- Ba4AgP (space group P2/m): r2SCAN cell volume per atom 51.2 Å³ per atom